## CHCHCHCHCH* on Ru(101̄1)
RPBE//rev-vdW-DF2 results
remark: the same calculation in rev-vdW-DF2 missed its lab check
formation energy w.r.t. CH₄(g) + H₂(g): 5.28 eV